DFT results

formula & space group & method & average QTAIM atomic volume of Zr [Å^3] & average QTAIM atomic volume of Zn [Å^3] \\
\hline
tetragonal ZrZn$_{8}$ & I4/mmm, no. 139 & DFT (r2SCAN) & 15.3 & 15.1 \\